| Compound | Symmetry | Functional | Magnetic moment [μ_B/atom] |
|---|---|---|---|
| Sr4Ag3Cd | Pmm2 | r2SCAN | 0.0 |